Calculated properties

| formula | symmetry | case | theory | remark | result |
|---|---|---|---|---|---|
| ordered Ti₀.₅Zr₀.₅Sn₀.₅Si₀.₅O₄ | P1̄ | - | DFT (PBE) | - | mean Zr–neighbor distance (6 nearest neighbors) 2.094 Å |
| Zn2InAl3O8 | Cm | neutral Al vacancy (site 2 of 3), 28-atom cell | r2SCAN meta-GGA | - | net magnetic moment of the simulation cell (spin only) 3 μB; maximum site-projected spin moment 0.481 μB |
| ordered NiGe₀.₅Si₀.₅ | P2₁ | (0 0 1) face, 13.7 Å thin film | DFT-LDA | - | nearest-neighbor distance averaged over all atoms 2.293 Å; slab thickness between the outermost nuclei 13.01 Å; minimum nearest-neighbour distance 2.172 Å |
| ordered Sc₀.₂₅Al₀.₇₅N | P4̄3m | - | DFT (PBEsol) | - | ρ 3.323 g/cm3; nearest-neighbor distance averaged over all atoms 1.933 Å; a-axis lattice constant 4.497 Å; mean Al–neighbor distance (4 nearest neighbors) 1.917 Å; mean Sc–neighbor distance (4 nearest neighbors) 2.044 Å |
| PbBi | P4/mmm | (1 1 0) face, 7.5 Å thin film | DFT (PBE) | - | γ_surf 0.35 J/m^2 |
| ordered Ga₀.₂Al₀.₈P₀.₆As₀.₄ | Imm2 | - | PBE0@PBE | - | calculated E_gap 2.74 eV |
| Si2CGe | Pmn21 | (100) surface, 10.1 Å film | MACE-MPA-0 (machine-learned potential) | - | γ_surf 1.02 J/m^2 |
| TiWO₄ | Pc | - | LAK | - | average DOS within approximately ±0.4 eV of the Fermi level 0.442 states/eV per atom |
| MoP | P6₃/mmc | C_P, with 25% carbon | LAK | - | average DOS within approximately ±0.4 eV of the Fermi level 0.406 states/eV per atom |
| PdPtSbSn | P3m1 | - | RPBE | - | calculated E_gap 0.00 eV |
| ZrTaC₂ | P4/mmm | - | DFT (PBEsol) | - | average DOS within approximately ±0.2 eV of the Fermi level 0.285 states/eV per atom; Fermi-surface average of v_F 7.440 10⁵ m/s |
| YInTeSe | R3m | - | DFT-LDA | doubtful: it includes the strain energy of another functional's geometry | E_f -1.18 eV per atom |
| La₄Ag₈Mg₃In | Pm3̄m | - | PET-MAD-S 1.6 (machine-learned potential) | - | bulk elastic modulus 59 GPa |
| ordered Mg₀.₅Cd₀.₅GeO₃ | R3 | - | DFT (PBEsol) | - | ρ 5.951 g/cm3; nearest-neighbor distance averaged over all atoms 1.932 Å; a-axis lattice constant 5.059 Å; unit-cell parameter c 14.28 Å; mean Ge–neighbor distance (6 nearest neighbors) 1.920 Å |
| InGa2AlSb4 | Cm | - | r2SCAN meta-GGA | - | directionally averaged hole effective mass (harmonic mean) 0.083 m_0 |
| TlF-I | P4/nmm | sheet, 1 layer | HSE06@PBE | - | ionization potential 6.58 eV |
| La3Pb7 | Cmmm | - | PBE+D3(BJ) | doubtful: it includes the strain energy of another functional's geometry | E_f -0.53 eV per atom |
| ordered Mg₂Sn₀.₅Si₀.₅O₄ | F4̄3m | neutral Oᵢ, pure-element reservoirs, 28-atom supercell | DFT (PBE) | - | defect formation enthalpy ΔH_f 1.59 eV |
| ordered Mg₀.₂₅Zn₀.₇₅GeO₃ | C2 | - | DFT-LDA | - | electron effective mass m* 0.29 m_0 |
| Si7CGe6 | Cm | Ga substituting for Si (site 3 of 7), 14.3% Ga | DFT (PBE) | - | average DOS within approximately ±0.4 eV of the Fermi level 0.164 states/eV per atom |
| W₃S₄Se₂ | Cm | ultrathin sheet, layer count 2 | PBE+D3(BJ) | - | cleavage energy 0.60 J/m^2 |
| Fe3Sn | P63/mmc | (0001) surface, 8.5 Å film | DFT (PBEsol) | - | electron spin polarization in an energy window around E_F -36.61 %; maximum site-projected spin moment 2.449 μB |
| ordered Sr₀.₅Ca₀.₅TiO₃ | I4̄2m | (1 0 0) face, 10.8 Å thin film | DFT (PBE) | doubtful: it includes the strain energy of another functional's geometry | γ_surf 0.93 J/m^2 |
| MgCd₂Te₃ | P3m1 | (112̄0) face, 7.0 Å thin film | HSE06 hybrid DFT | - | calculated E_gap 2.51 eV |